1. orthorhombic Ag3 Rh5 (space group Pmm2): PBEsol+DMFT maximum PM-phase persistent d-shell moment 0.254 μ_B, max. d-shell μ_inst 1.317 μ_B, mass enhancement m*/m 1.328
2. Ru7Ir (space group I4/mmm): PBEsol+DMFT maximum PM-phase persistent d-shell moment 0.126 μ_B, max. d-shell μ_inst 1.591 μ_B, mass enhancement m*/m 1.187
3. tetragonal B2 C1 Rh2 Y1 (space group I4/mmm): PBEsol+DMFT maximum PM-phase persistent d-shell moment 0.039 μ_B, max. d-shell μ_inst 1.226 μ_B, mass enhancement m*/m 1.062
4. monoclinic Au1 Nb1 S3 (space group P21/m): PBEsol+DMFT maximum PM-phase persistent d-shell moment 0.000 μ_B, max. d-shell μ_inst 1.634 μ_B
5. orthorhombic Co2 Mo3 Ru3 (space group Pmm2): PBEsol+DMFT maximum PM-phase persistent d-shell moment 0.414 μ_B, max. d-shell μ_inst 1.776 μ_B, mass enhancement m*/m 1.389
6. CrV3C2N2 (space group P-6m2): PBEsol+DMFT maximum PM-phase persistent d-shell moment 0.247 μ_B, max. d-shell μ_inst 1.877 μ_B, mass enhancement m*/m 1.326
7. hexagonal Co1 Ni3 (space group P63/mmc), +2.4% (0001) biaxial strain: PBEsol+DMFT maximum PM-phase persistent d-shell moment 1.301 μ_B, max. d-shell μ_inst 1.763 μ_B, mass enhancement m*/m 2.598
8. orthorhombic Cl2 O1 Ru1 (space group Immm), P = 2 GPa: PBEsol+DMFT maximum PM-phase persistent d-shell moment 0.071 μ_B, max. d-shell μ_inst 1.507 μ_B, mass enhancement m*/m 1.183
9. rhombohedral Ag1 Co2 Cu2 (space group R-3m): PBEsol+DMFT maximum PM-phase persistent d-shell moment 1.127 μ_B, max. d-shell μ_inst 1.697 μ_B, mass enhancement m*/m 3.340
10. C15 TaV2: PBEsol+DMFT maximum PM-phase persistent d-shell moment 0.219 μ_B, max. d-shell μ_inst 1.870 μ_B, mass enhancement m*/m 1.166
11. hexagonal Co3 Fe1 Ni3 (space group P63/m), -1.2% (0001) biaxial strain: PBEsol+DMFT maximum PM-phase persistent d-shell moment 2.233 μ_B, max. d-shell μ_inst 2.582 μ_B
12. MnAu5 (space group Pmmn), -1.2% biaxial strain in the (100) plane: PBEsol+DMFT maximum PM-phase persistent d-shell moment 3.907 μ_B, max. d-shell μ_inst 3.986 μ_B